{"formula": "TaN", "sg": "P-62m", "case": "I trapped at a vacancy of Ta, the lowest of the inequivalent Ta sites, I next to 3 N and 1 Ta", "xc": "r²SCAN+rVV10 on rescaled r²SCAN geometries", "remark": "not checked against measurements; the small cell strains the interstitial, raising its energy; includes the vacancy's move to another kind of site", "binding energy of interstitial I to the vacancy (positive if they attract, without zero-point energy) [eV]": 7.95, "binding energy of interstitial I to the vacancy (positive if they attract, with zero-point energy from r2SCAN) [eV]": 7.97}